Computed values

formula & method & remark & result \\
\hline
the gas-phase reaction PtCl2(PMe3)2 → PtCl(PMe3)2 + Cl & r2SCAN-D4//PBE0-D3(BJ) & not checked against measurements & bond dissociation enthalpy, ΔH_298 380.9 kJ/mol \\
gas-phase reaction Ti(nBu)(NMe2)3 → Ti(NMe2)3 + nBu & PBE0-D3(BJ) & - & bond dissociation enthalpy, ΔH_298 245.2 kJ/mol; reaction entropy at a temperature of 298 K and a pressure of 1 bar 204 J/(mol K) \\
gas-phase reaction ZrCl2(OiPr)2 → ZrCl2(OiPr) + OiPr & ωB97M-V//PBE0-D3(BJ) & not checked against measurements & bond dissociation enthalpy, ΔH_298 486.8 kJ/mol; Gibbs free energy of reaction at 298 K and 1 bar 429 kJ/mol; Gibbs free energy of reaction at 500 K and 1 bar 387 kJ/mol; Gibbs free energy of reaction at 700 K and 1 bar 345 kJ/mol \\
the gas-phase reaction WO2Br2 → WOBr2 + O & PBE0-D3(BJ) & not checked against measurements; a ground state's spin is unsure & bond dissociation enthalpy, ΔH_298 656.8 kJ/mol; reaction entropy at a temperature of 298 K and a pressure of 1 bar 159 J/(mol K) \\